According to DFT (r2SCAN), trigonal Nb4C3S2 (#164) (spin-orbit: if heavy) has a logarithmic average phonon frequency ω_log in r2SCAN, including any spin-orbit correction of 28.1 meV and a λ⟨ω²⟩ (r2SCAN, with any SOC correction) of 477 meV².